When a free-standing 1.78 nm thick (10-10) film of Ti (P63/mmc) (14 atomic layers, both faces Ti-terminated and cut 0.85 Å above the next layer) is calculated with r2SCAN (remark: magnetic here, unlike the bulk, perhaps spuriously; the density wasn't fully converged), the separation of atomic planes 1 and 2 from the top after relaxation is 0.807 Å, the separation of atomic planes 2 and 3 from the top after relaxation is 1.618 Å and the separation of atomic planes 3 and 4 from the top after relaxation is 0.874 Å.

We ran rev-vdW-DF2 on the transfer of one H atom from adsorbed C6H6 to the Pt(111) surface to leave adsorbed cyclo[CCHCHCHCHCH] (remark: this method missed its lab check) and found that its activation energy from the adsorbed reactant is 1.54 eV and its transition-state energy referenced to the vapour-phase reactant is -0.51 eV.

When the band of the antisymmetric Si-O stretch of OH bonded to Si (mixed with the Si-O stretch of O bonded to Hf and Si; 2 modes per cell) at the reacting site before the step O-H* + (O)2Hf(NEtMe)2* → (O)3Hf(NEtMe)* + HNEtMe (earlier: Hf(NEtMe)4 binds at O-H and loses NEtMe as HNEtMe, then the grafted group loses NEtMe as HNEtMe to another O-H) on amorphous SiO2 surface carrying 4.1 × 10¹⁴ OH/cm² (1.5 nm² surface cell) is calculated with r2SCAN+rVV10 (remark: one small patch, and a learned potential made the glass), the mean internuclear distance r of the bonds taking part in the stretch is 1.607 Å, the axial component of the bond's Cartesian interatomic force constant is 29.7 eV/Å² and the proportion of the band due to the named motion is 32 %.

When F on O's site next to Zn on Ga's site in beta-Ga2O3 (C2/m) (charge +1, spin 1/2, on the Ga site with 4 O at a mean 1.84 Å and the O site with 3 Ga at a mean 1.91 Å, about C1 symmetry, nucleus: Ga with 4 O at 1.82 to 1.88 Å, 3.28 Å from the atom with the most spin) is calculated with r2SCAN on HSE06 geometries (remark: the isotropic part lacks core polarization; in a test radical the isotropic part was over 25% off the all-electron value), the gallium-69 contact hyperfine constant is -37.4 MHz and the anisotropic part (A∥ − a_iso)/2 of the ⁶⁹Ga hyperfine interaction is 0.70 MHz.

When interstitial hydrogen in amorphous tin zinc oxide (Sn:Zn = 2:1) (charge +1, hydroxyl O bonded to Sn at 2.01 and 2.05 Å, next O at 1.65 Å from H) is calculated with r2SCAN (remark: a learned potential made the glass; this method's wavenumbers just missed their lab check), the ω(O-H), harmonic stretch is 3080 cm-1, the length of the O–H bond is 0.996 Å and the Bader charge of the hydrogen atom is 0.64 e.

We ran r2SCAN with a full core hole on an O atom (neighbours Zn at 1.94 Å (which has 4 O), Zn at 1.94 Å (4 O), In at 2.06 Å (5 O)) in amorphous indium-zinc oxide (1:5 In:Zn) (pristine, quenched model 6, 1 eV broadening, energies calibrated against the measured ZnO peak) (remark: not checked against measurements; a learned potential made the glass) and found that its O K-edge XAS cross section at the maximum of the sole peak is 1.02 Mb.

We ran HSE06-D3(BJ)//r2SCAN+rVV10 on the ligand transfer F* + HBr → Br* + HF, which hands Br to a top Hf atom (originally bonded to 5 F and 3 O) on F-terminated m-HfO2(-111) (18.3 F nm⁻²) (1.31 nm² supercell) (remark: not checked against measurements; a surface atom is also pulled from its site; other bonds change too; the starting site has a lower form; the surface is metastable, as it has a lower form) and found that its reaction energy to the adsorbed products, referenced to the separated reactants, excluding desorption is -0.21 eV.

When a 5-atom Ta cluster on bare β-Si3N4(0001) (lowest form found, unreacted with the surface) is calculated with r2SCAN+rVV10 (remark: this method missed its lab check; rests on an intact structure that is metastable against reacting with the surface; the surface is metastable, as it has a lower form; the flat form isn't level), the E/atom above the bulk metal is 0.79 eV, the cohesive energy per atom of the adsorbed cluster, including its bonding to the surface, vs. free atoms (positive = bound) is 7.51 eV and the energy required to break up into separate 3- and 2-atom clusters on the surface is -0.74 eV.

We ran HISS on oxygen vacancy (V_O) in amorphous indium titanium oxide with In:Ti = 5:1 (EF at the CBM, referenced to ½O2) (remark: a learned potential made the glass; not checked against measurements; single trapped electrons weren't searched, and may be lower in hybrids; some of its traps are shallow in r2SCAN, and may ionise in a larger cell) and found that its σ(E_f) over sites, q = 0 is 0.65 eV.

We ran RPBE on O diffusion along the coincidence interface of Ir(111) with bcc Ta(110) (6:5 surface unit cells, twist angle 19.5°, in-plane strain in Ta of 0.8% and -1.3%) (remark: the same calculation in r2SCAN missed its lab check; an idealized interface; metastable, as the host can rebuild around the defect; the defect probably lies lower away from the interface) and found that its activation enthalpy of diffusion in the [-101] direction, including any defect formation enthalpy is 0.05 eV, its activation enthalpy of diffusion in the [1-21] direction, including any defect formation enthalpy is 3.43 eV, its activation energy difference relative to bulk diffusion, along the easiest direction is -2.58 eV and its lowest grain-boundary diffusion activation energy relative to bulk, including the segregation energy is -5.33 eV.

When a surface Zr atom (bonded to 6 O, and to O of the adsorbate; 1.3 Å below the adsorbate-free surface's top heavy atom) beside intact adsorbed AlMe2(OiPr) on bare monoclinic ZrO2(-111) (coverage 0.75 per nm²) is calculated with PBEsol ΔSCF on r2SCAN+rVV10 geometries (remark: its lab check passed, but had no case like this; less sure for a transition metal in a compound), the EB(Zr 3d5/2) − EB(substrate Zr 3d5/2) is 0.02 eV.

We ran r2SCAN with a full core hole on an O atom (neighbours Ga at 1.83 Å (which has 4 O), Zn at 1.94 Å (4 O), Zn at 1.99 Å (4 O)) in amorphous gallium-zinc oxide (1:1 Ga:Zn) (pristine, quenched model 7, 1 eV broadening, energies calibrated against the measured ZnO peak) (remark: not checked against measurements; a learned potential made the glass) and found that its O K-edge σ_abs at peak 1 of 2 is 1.20 Mb and its σ_peak (O K-edge, 2nd of 2 peaks) is 0.49 Mb.

We ran DD-PBE0 on HSE06 geometries on a carbon–yttrium defect pair (C_O–Y_Al) in alpha-alumina (charge +3, spin 1/2, about C1 symmetry, nucleus: Al with 5 O at 1.83 to 1.99 Å and 1 C at 2.19 Å, 2.19 Å from the atom with the most spin) (remark: the isotropic part lacks core polarization) and found that its isotropic hyperfine parameter a for ²⁷Al is 5.31 MHz and its ²⁷Al dipolar hyperfine coupling b (A∥ = a_iso + 2b) is 4.97 MHz.

We ran LAK on r2SCAN geometries on an O atom (bonded to 2 In and 2 Ga; 3.28 Å from the defect) at interstitial H (charge -1; as H on metal; nearest metals Ga at 1.6 Å, Zn at 2.7 Å, Ga at 3.1 Å, Ga at 3.2 Å and Zn at 3.3 Å) in amorphous phase of In-Ga-Zn-O with 1:4:1 cation stoichiometry (remark: such values missed their lab check; a learned potential made the glass; usually not the lowest form at this charge) and found that its ¹⁷O quadrupole coupling C_Q (eQV_zz/h) is -3.00 MHz.

When Zr on 1L 1T-HfS2 (one adsorbed atom) is calculated with HSE06+D3(BJ)//r2SCAN+rVV10 (remark: the same calculation in r2SCAN+rVV10 missed its lab check on metal adatoms), the adatom adsorption energy, E_ads = E(slab+atom) − E(slab) − E(atom) is -5.151 eV.

When Cu(111) covered with a layer of atomic O (O at a coverage of 9.9 × 10¹⁸ atoms m⁻²) is calculated with rev-vdW-DF2 (remark: this method missed its lab check on pure metals; the layer reconstructs the surface, and other reconstructions may be lower; metastable, as a structure with a displaced host atom lies over 1 eV lower), the mean adsorption energy per adsorbed O atom with respect to gaseous H2O minus H2, negative = exothermic is 1.24 eV.